At the DFT-r2SCAN level, InGaAlSb3 in Cm (remark: without LO-TO splitting) shows a highest Γ-point phonon frequency of 309 cm^-1.
At the DFT (LDA) level, VCa2O4 in I4/mmm shows a DOS near E_F (about ±0.2 eV) of 0.322 states/eV per atom, a degree of spin polarisation around E_F of 72.05 % and a largest single-site spin moment (m_max) of 0.691 μ_B.
According to PET-OMat-S (machine-learned potential), ZnNi2AgSc4 in R-3m has an incompressibility of 88 GPa.
According to DFT-r2SCAN, paramontroseite VO2 has a d_max from O to its first coordination shell of 2.085 Å.
According to DFT-HSE06, Cd3Ge5Se2Te6 in Cm (remark: doubtful: the gap is so narrow that the bands may be crossed or inverted) has a calculated smallest direct gap of 0.623 eV.
At the r²SCAN+SOC level, TaSiSe2 in P63/mmc shows a DOS near E_F (about ±0.2 eV) of 0.334 states/eV per atom.
At the r²SCAN+rVV10 level, C4N5Se3 in P-1 shows a cell volume per atom of 14.4 A^3/atom.
At the rVV10 level, C3H6N6O5 in P21/c (at 1.5 GPa) (remark: without LO-TO splitting) shows a highest Γ-point phonon frequency of 3472 cm^-1.